Computed values

| formula | case | method | remark | log10 of the reaction probability per collision from the gas (300 °C, if the layer doesn't block it) |
|---|---|---|---|---|
| the reaction MoOCl4* → MoCl4* + O* on Mo(321) precovered with 10.8 H per nm² | 1.11 nm² cell | harmonic transition-state theory on rev-vdW-DF2 | this method missed its lab check on clean surfaces' barriers; the barrier may be too high, as the path starts above the reactants' lowest state; the layer rearranges into a higher form than its reference, and a lower one may exist; may be too fast, as any rise to the separated fragments isn't counted; further bonds break past the saddle | 0.0 |
| dissociation of adsorbed H2O into adsorbed OH and H on O-precovered Ru(10-15) (13.3 O atoms per nm²) | surface cell area 1.35 nm² | harmonic transition-state theory on r2SCAN+rVV10//rev-vdW-DF2 | the same calculation in rev-vdW-DF2 missed its lab check on clean surfaces' barriers; the barrier may be too high, as the path starts above the reactants' lowest state; the layer rearranges into a higher form than its reference, and a lower one may exist; the search may have missed a lower arrangement of the layer | -14.2 |
| N2H4* → 2 NH2* on NH-precovered Ir(111) (3.9 NH/nm²) | surface cell area 1.03 nm² | harmonic transition-state theory on rev-vdW-DF2 | this method missed its lab check on clean surfaces' barriers; the layer has a lower arrangement that the search missed; the search may have missed a lower arrangement of the layer; any barrier to entering the layer is left out | 0.0 |
| dissociation of adsorbed O2 into 2 O adatoms on Rh(111) at a Cp coverage of 1.9 nm⁻² | surface cell area 1.57 nm² | harmonic transition-state theory on RPBE//rev-vdW-DF2 | any barrier to entering the layer is left out | 0.0 |
| HCl* → Cl* + H* on Si-terminated tetragonal MoSi2(112) with 9.7 preadsorbed N atoms per nm² | surface cell area 1.24 nm² | harmonic transition-state theory on rev-vdW-DF2 | this method missed its lab check on clean surfaces' barriers; the layer has a lower arrangement that the search missed; the barrier may be too high, as the path starts above the reactants' lowest state; the surface itself rearranges; may include a further rebuilding of the surface | -2.9 |